Computed values

compound	symmetry	case	method	remark	result	expt.
SbGaF₆	R-3, #148	lattice parameters set to SbAlF₆ values	M06	-	computed electronic band gap 6.04 eV	-
Bi₂Ba₂O₂Te₃	C2/m, #12	lattice parameters set to Ba₂Bi₂O₂Se₃ values	hybrid DFT (HSE06)	-	computed electronic band gap 1.67 eV	-
Sc₂CuLiTe₄	I-42m, #121	-	MVS	-	electron effective mass m* 1.32 m_0	-
chalcopyrite ZnGeN₂	-	-	hybrid DFT (HSE06)	-	computed Eg (direct) 3.007 eV	ZnGeN2 (Pna21): band gap = 3.4 eV (vapor-liquid-solid grown, photoluminescence)
KIF	I4/mmm, #139	-	hybrid DFT (HSE06)	-	computed Eg (direct) 2.440 eV	-
NaH3N3C3O3Cl	R3m	-2.25% biaxial strain in the (0001) plane, other dimensions held	DFT-PBEsol	without LO-TO splitting	top zone-centre optical mode 3097 cm^-1	-
SnSi₂Ge₃	P3m1, #156	-0.5% (0001) biaxial strain	DFT-PBEsol	-	lattice strain perpendicular to the (0001) planes 0.241 %	-
CuWTa₂	Fm-3m, #225	-	rSCAN	-	mean density of states in a window of roughly ±0.2 eV centred on EF 0.791 states/eV per atom; Fermi-surface average of vF 3.561 10⁵ m/s	-
Cu₂GeCl₆	R-3, #148	-	r²SCAN+D3(BJ)	-	computed Eg (direct) 0.651 eV	-
Al₅GaPAs₅	P3m1, #156	-2.4% (0001) biaxial strain	DFT-PBEsol	-	min. optical phonon freq. at Γ (imag. as negative) 40.38 cm^-1; orientationally averaged electronic relative permittivity εr,∞ 9.732; direction-averaged n(0) 3.120; optical birefringence (extraordinary minus ordinary) 0.088	-
AlCoMn₂	P4mm, #99	-	DFT (r2SCAN)	-	formation energy per atom -0.19 eV per atom	-
SnNbTiHf	P4mm, #99	-	SOGGA	-	mean density of states in a window of roughly ±0.2 eV centred on EF 0.690 states/eV per atom; Fermi-surface average of vF 3.809 10⁵ m/s	-